First-principles data

Calculations on the CaZrNP (11-20) surface in R3m (3.5 Å thick layer) with BLYP yield an ionization potential of 3.79 eV.
With HSE06@PBE, we obtain for the tetragonal BaO2 (001) surface in I4/mmm (16.9 Å thick layer) an electron affinity of 1.70 eV.
Calculations on Cu3TaSe2S2 in Cmm2 with PBEsol yield a formation energy of -0.56 eV per atom.
With PBEsol, we obtain for substitutional N on the O site in NiO in R-3m (sublattice concentration 1/14) a lattice constant a of 2.917 Å, a lattice constant c of 7.072 Å, a mean distance from the doped site to its 6 nearest neighbours of 1.945 Å and a change in volume per atom of -0.615 %.